First-principles data

Crystal & Space group & System & Functional & Remark & Result \\
\hline
trigonal ordered In1.5Al1.5N2As & P3m1, no. 156 & - & r²SCAN & - & lattice parameter a 3.622 angstrom; c-axis lattice parameter 17.73 angstrom \\
orthorhombic ordered In0.4Al0.6P0.2As0.8 & Imm2, no. 44 & - & GGA-PBEsol & - & lattice parameter a 4.093 angstrom; lattice parameter b 4.104 angstrom; c-axis lattice parameter 28.94 angstrom; volumetric mass density 4.381 g/cm3; mean nearest-neighbor separation 2.475 angstrom; shortest interatomic distance 2.404 angstrom \\
rhombohedral InSbTe3 & R3m, no. 160 & - & PBE+D3(BJ) & - & lattice parameter a 4.263 angstrom; c-axis lattice parameter 29.08 angstrom; volumetric mass density 6.742 g/cm3; mean nearest-neighbor separation 2.977 angstrom; average spacing between neighboring layers 9.692 angstrom \\
SiTi & - & (100)-oriented film, ~13 Å thick & GGA-PBEsol & - & lattice parameter a 3.623 angstrom; lattice parameter b 4.964 angstrom; mean nearest-neighbor separation 2.448 angstrom; separation of the outermost nuclei along the surface normal 11.29 angstrom \\
trigonal C2SiTa & P3m1, no. 156 & - & GGA-PBEsol & - & lattice parameter a 3.215 angstrom; c-axis lattice parameter 16.32 angstrom \\
rhombohedral CGa2S & R3m, no. 160 & - & GGA-PBEsol & doubtful & lattice parameter a 3.468 angstrom \\
Sn2Sb2Te5 & Cm & - & r²SCAN & - & lattice parameter a 13.92 angstrom; lattice parameter b 6.242 angstrom; c-axis lattice parameter 9.861 angstrom \\
trigonal ordered Hg0.5Zn0.5S0.875Se0.125 & P3m1, no. 156 & - & GGA-PBE & - & lattice parameter a 4.049 angstrom; c-axis lattice parameter 26.86 angstrom \\
monoclinic CoCu & C2/m, no. 12 & - & GGA-PBEsol & - & lattice parameter a 12.76 angstrom; lattice parameter b 2.448 angstrom; c-axis lattice parameter 4.389 angstrom; volumetric mass density 9.359 g/cm3; mean nearest-neighbor separation 2.412 angstrom; β angle of the conventional unit cell 107.9 deg \\
hexagonal MnTe & P63/mmc, no. 194 & aluminum substituting for manganese, 1 out of 18 & GGA-PBEsol & - & lattice parameter a 4.013 angstrom; c-axis lattice parameter 6.288 angstrom; average distance from the dopant site to its 8 nearest neighbors 2.913 angstrom; relative variation of the volume per atom 1.242 % \\
orthorhombic ordered In0.5Al0.5As0.25Sb0.75 & Pmm2, no. 25 & - & GGA-PBEsol & - & lattice parameter a 4.391 angstrom; lattice parameter b 4.419 angstrom; c-axis lattice parameter 12.43 angstrom \\
trigonal ordered In0.375Ga0.25Al0.375N & P3m1, no. 156 & - & GGA-PBE & - & lattice parameter a 3.312 angstrom; c-axis lattice parameter 21.71 angstrom \\